## AgAuAs₂O₆ in C2/c, No. 15
r2SCAN+D3(BJ)-ATM results
remark: doubtful: it includes the strain energy of another functional's geometry
energy of mixing from AgAsO3 and AuAsO3 in the C2/c structure: 7.509 meV/atom